First-principles data

## MgZr [P3̄m1, No. 164]
DFT-HSE06 results
computed electronic band gap: 0.00 eV